Compound & System & Theory & Remark & (0/-1) charge transition level above the a-In₃GaZn₂O₈ VBM [eV] \\
\hline
Hf-site Zn near the a-HfO₂/a-In₃GaZn₂O₈ interface & 5.4 Å from interface 1 in a-HfO₂, coordinated by 6 O & HISS & one site in one model; a metastable level in HSE06; involves a charge at which the stack's own anions bond to each other; the same calculation in HSE06 missed its lab check & 2.23 \\